First-principles data

We ran an optimally tuned hybrid (PBE-based) on wurtzite-derived zinc silicon nitride and found that its optimally tuned αSR is 25.9 % and its ⟨r²⟩ − ⟨r⟩² of the Wannier function used for tuning is 1.35 Å². We ran DFT (r2SCAN) on PdAsSe (space group No. 198) and found that its bulk modulus B is 104 GPa. We ran DFT (r2SCAN) on YTi2Fe9 (space group R-3m) and found that its largest local moment is 2.67 μB, its Js is 1.23 T and its absolute spin polarisation at the Fermi level is 32 %. When Ru2MgO6 (space group No. 136) is calculated with DFT (r2SCAN), the bulk modulus B is 203 GPa. We ran DFT (r2SCAN) on SnGa2Te(110) (space group No. 122) and found that its valence band maximum below the vacuum level is 4.64 eV. When pentalithium aluminate (space group No. 59) is calculated with hybrid DFT (HSE06), the theoretical minimum direct band gap is 6.81 eV. We ran DFT (r2SCAN) on W7Ta (space group No. 123) and found that its principal plasma energy ratio ħω_p,mid/ħω_p,max is 1, its solar absorptivity of a planar surface is 38 %, its daylight transmittance at a film thickness of 10 nm is 20 %, its −ε′/ε″ (633 nm) is 0.04, its reflectance at 633 nm is 58 % and its reflectance contrast between polarisations at 633 nm is 1 points. We ran DFT (r2SCAN) on Zn4CuRh3 (space group No. 139) and found that its formation energy from the elements is -0.41 eV per atom. When Al4Ta2Ca (space group No. 139) (spin-orbit: if heavy) is calculated with derived from Eliashberg theory (on r2SCAN's linear response, with PBEsol's spin-orbit correction), the depairing critical current density in the clean limit is 0.85 MA/cm². When Zr8O3N (space group No. 10) (temperature: 300) is calculated with Boltzmann equation in r2SCAN (remark: without scattering by electrons; metallic, and in good metals electrons carry most of the heat; the lattice part leaves out scattering by electrons, so may be too high), the average κL (r2SCAN, 300 K) is 19.2 W/m·K, the 300 K lattice thermal conductivity (LTC) in the lowest-κ direction from r2SCAN Boltzmann transport calculations is 16.76 W/m·K and the highest-to-lowest directional ratio of lattice thermal conductivity κl at 300 K obtained by solving the BTE with r2SCAN force constants is 1.25. When Sc5CO5 (space group No. 12) is calculated with DFT (r2SCAN), the maximum phonon frequency ω_max at the Gamma point (no NAC) is 650 cm-1. We ran DFT (r2SCAN) on TaZrC2 (space group No. 141) and found that its total magnetic moment per atom is 0.00 Bohr magnetons per atom.